Computed values

[ωB97X-D3(BJ)] gaseous Rh(CH2CHCH2)2(OOH): total dipole moment = 3.41 D
[PBE0-D3(BJ)] gaseous Sn(NMe2)(OiPr)3: dipole moment μ = 0.91 D, ε_HOMO = -6.31 eV, calculated H-L gap = 5.61 eV, ZPE correction to the electronic energy = 987.2 kJ/mol, S°(298 K) = 668 J/(mol K), harmonic wavenumber of the strongest infrared band = 995 cm^-1
[ωB97M-V without VV10//ωB97X-D3(BJ)] gaseous GeBrI2, name: bromodiiodogermyl radical: permanent dipole moment = 0.84 D
[scalar-relativistic r2SCAN] O + Sr system (two neutral atoms in free space), lowest electronic state found, positive if the Sr end is positive: dipole moment with the atoms 0.45 Å apart = 2.33 D, dipole moment with the atoms 0.5 Å apart = 0.67 D, dipole moment with the atoms 0.6 Å apart = 1.95 D, dipole moment with the atoms 0.7 Å apart = 1.51 D, dipole moment with the atoms 0.8 Å apart = 1.30 D, dipole moment with the atoms 0.9 Å apart = 1.16 D